DFT results

When Ni(CH2CHCH2)Cp adsorbed on Ni/Si-terminated NiSi(111) precovered with 1.9 (Cp) per nm² (1.54 nm² cell) is calculated with RPBE//rev-vdW-DF2 (remark: the same calculation in rev-vdW-DF2 missed its lab check on clean surfaces), the formation energy from gas-phase (allyl)(cyclopentadienyl)nickel is -0.22 eV.

When interstitial O near the interface of amorphous Al2O3 on amorphous SiO2 (0.5 Å into the amorphous Al2O3 from interface 2, bonded to 1 O + 1 Si at charge +1, bonded to 1 Al + 1 Si at charge -2, Fermi level at the VBM of amorphous Al2O3, against O2 molecules) is calculated with HISS (remark: one site in one model; the defect moves or rebonds away from this site; not checked against measurements), the defect formation energy in charge state -1 is 3.87 eV and the defect formation energy in charge state -2 is 6.54 eV.

We ran DFT-HSE06 on interstitial H in amorphous In-Nb-O with an In/Nb atomic ratio of 5/1 (averaged over 3 sites with the hydroxyl O coordinated by 2 In and 1 Nb, E_F at the CBM, referenced to ½H2) (remark: a learned potential made the glass; not checked against measurements; single trapped electrons weren't searched, and may be lower in hybrids) and found that its formation energy in charge state +1 is -0.57 eV.

We ran RPBE//rev-vdW-DF2 on Al(CH3)2 adsorbed on Al/Co-terminated CoAl(110) precovered with 6.6 CO per nm² (0.91 nm² cell) (remark: the same calculation in rev-vdW-DF2 missed its lab check on clean surfaces) and found that its formation energy referenced to solid Al and gas-phase CH4 and H2 is 0.71 eV.

We ran optB88-vdW//rev-vdW-DF2 on adsorbed SiH2Cl on CoSi(100) (mixed Co/Si termination, CH2CHCH2 precoverage 3.4 nm⁻²) (surface cell area 1.17 nm²) (remark: the same calculation in rev-vdW-DF2 missed its lab check on clean surfaces; the layer rearranges into a higher form than its reference, and a lower one may exist) and found that its energy of formation from SiH4(g), HCl(g) and H2(g) is -1.87 eV and its adsorption energy difference from the bare surface (positive if weaker) is 0.25 eV.

We ran DFT-HSE06 on interstitially incorporated H in amorphous In–Ga–Sn–Zn–O (atomic ratio In:Ga:Sn:Zn = 2:1:1:2) (site-averaged, E_F at the CBM, relative to ½H2) (remark: a learned potential made the glass; not checked against measurements; some of its traps are shallow in r2SCAN, and may ionise in a larger cell) and found that its formation energy in charge state -1 is 0.81 eV.

We ran optB88-vdW//rev-vdW-DF2 on atomically adsorbed hydrogen on N-covered NbSi2(10-12) (Si-terminated, initial N coverage 5.9 per nm²) (surface cell area 1.53 nm²) (remark: the same calculation in rev-vdW-DF2 missed its lab check on clean surfaces; the surface itself rearranges; the layer has a lower arrangement that the search missed) and found that its ΔE_form, H2(g) reference is -0.43 eV and its adsorption energy difference from the bare surface (positive if weaker) is -0.01 eV.

We ran optB88-vdW//rev-vdW-DF2 on NH adsorbed on Al-terminated NiAl(100) (remark: the same calculation in rev-vdW-DF2 missed its lab check) and found that its reaction energy of formation from gaseous NH3 and gaseous H2 is -1.09 eV.

We ran optB88-vdW//rev-vdW-DF2 on Ta(CH3)3(NH)Cl2 adsorbed on N-terminated ε-TaN(10-11) (remark: the same calculation in rev-vdW-DF2 missed its lab check; some starts fell apart, so it may be short-lived) and found that its E_form (ref. Ta(s), CH4(g), HCl(g), NH3(g), H2(g)) is -3.47 eV.

We ran HISS on interstitial-type N defect near the boundary of non-crystalline Al2O3 on non-crystalline InGaZn4O7 (1.7 Å into the amorphous InGaZn4O7 from interface 1, bonded to 1 Al + 2 O at charge +3, bonded to 1 O + 3 Zn at charge -1, Fermi level at the VBM of amorphous InGaZn4O7, against N2 molecules) (remark: one site in one model; its depth differs with its charge; not checked against measurements) and found that its defect formation energy in charge state +1 is 1.30 eV.

When Me-amd adsorbed on Ru(10-15) precovered with 23.6 B per nm² (1.69 nm² cell, Me-amd: N,N'-dimethylacetamidinate) is calculated with RPBE//rev-vdW-DF2 (remark: the same calculation in rev-vdW-DF2 missed its lab check on clean surfaces; the search may have missed a lower arrangement of the layer), the energy of formation from CH4(g), NH3(g) and H2(g) is 3.01 eV.

We ran RPBE//rev-vdW-DF2 on Ru(chd)(CO)2 adsorbed on Al/Ru-terminated RuAl(110) (chd: 1,3-cyclohexadiene) (remark: the same calculation in rev-vdW-DF2 missed its lab check) and found that its formation energy relative to Ru(s), CH4(g), H2O(g) and H2(g) is 9.79 eV.